Computed values

formula	symmetry	case	theory	atomic volume [Å3/atom]
CaMgGe	P-62m, #189	+2.4% uniaxial strain along [0001]	SOGGA11	25